Computed values

1. Ta2C (tantalum hemicarbide) (space group #164), vacancy-mediated migration of Cr, Ta-site substitutional–vacancy pair, vacancy also on the Ta site: RPBE on r2SCAN geometries μ(Cr) in the lowest-energy state 1.87 Bohr magnetons
2. Ta2N (space group P-31m), Cr on Ta's site: optB86b-vdW on r2SCAN geometries μ(Cr) 1.61 Bohr magnetons
3. Mo2C (dimolybdenum carbide) (space group #60), vacancy-mediated migration of Cr, Mo-site substitution plus Mo vacancy, a < c < b cell convention: optB86b-vdW on r2SCAN geometries μ(Cr) in the lowest-energy state 0.24 Bohr magnetons
4. V2AlC (vanadium aluminum carbide) (space group #194), vanadium-site Cr (Cr_V): r2SCAN μ(Cr) 1.69 Bohr magnetons, relaxation volume -0.5 Å^3, shortest Cr-C interatomic distance 2.00 Å